Simulation summary

With DFT-r2SCAN, we obtain for Al4NP2As (Cm) (remark: doubtful) a static k value of 12.

With DFT-PBEsol, we obtain for orthorhombic CdK$_2$Te$_2$ (Ibam, orthorhombic) a static k value of 10.

With DFT-PBEsol, we obtain for NaHClBr (Cm) a static k value of 8.

With DFT-r2SCAN, we obtain for rhombohedral Ba$_2$CuFO$_2$ (R$\bar{3}$m, rhombohedral) ((0001) plane strained biaxially by +2%, remaining dimensions unchanged) a static k value of 14.

With DFT-r2SCAN, we obtain for monoclinic Cl$_2$HgO$_2$Sr$_2$ (C2/m, monoclinic) (-1% biaxial strain parallel to (001)) a static k value of 14.

Calculations on orthorhombic STe$_2$Zn$_3$ (Imm2, orthorhombic) with DFT-PBEsol (remark: doubtful) yield a static k value of 11.

With PBEsol+D3(BJ)-ATM, we obtain for NaAlAsH (P63mc) (at 9 GPa) a static k value of 10.

Calculations on rock-salt ZnO (Fm-3m) (-0.5% uniaxial strain along [111]) with DFT-r2SCAN yield a static k value of 24. Experimentally, unstrained ZnO (P63mc) has a static permittivity of 8.75.